First-principles data

rev-vdW-DF2 predicts that CH3CHCH adsorbed on Si-terminated MnP-type RhSi(011) (axes b < a < c) has a minimum bond length from adsorbed-species carbon to surface silicon of 1.86 Å, a r(C–H) within the adsorbate of 1.10 Å and a longest C-C bond length in the adsorbate of 1.49 Å.
rev-vdW-DF2//r2SCAN+rVV10 gives tricarbonyl(trimethylenemethane)ruthenium adsorbed on a full inhibitor layer of CF3COOH (bound by CF3COOH → C2O2F3* + ½ H2; 5.6 per nm²), less one molecule per cell, on pristine (100) surface of TiN (1.78 nm² surface unit cell) (remark: not checked against measurements; its electronic state is in doubt) a molecular adsorption energy (negative if bound) of -0.48 eV.
r2SCAN with HSE06 band edges gives a S-on-O substitution (S_{O}) in low quartz (SiO2) (chemical potentials referenced to the elemental phases) (remark: not checked against measurements) a formation energy for E_F in the middle of the band gap of 4.21 eV and an equilibrium charge state for a mid-gap Fermi level of 0.00 e.
PBEsol on HSE06 geometries gives the model's 2 O atoms bonded to one Al, one In and one Zn in the amorphous InGaZnO4 in a stack of a-Al2O3/a-InGaZnO4 stack (remark: atoms' shifts narrowly missed their lab check; one small model of the interface) an average initial-state O 1s core-level shift relative to the mean binding energy inside the amorphous InGaZnO4 of -0.52 eV, a minimum initial-state O 1s core-level shift relative to the mean line inside the amorphous InGaZnO4 of -1.09 eV and a highest initial-state O 1s binding energy shift with respect to the average inside the a-InGaZnO4 of 0.05 eV.